According to HSE03, a 2D form of CuCl2 (+2.4% in-plane uniaxial strain perpendicular to the shortest lattice vector, other dimensions fixed) has a calculated band gap of 2.19 eV.

According to hybrid DFT (HSE06), Sr2MgH6 in P-3m1 has a calculated band gap of 3.70 eV.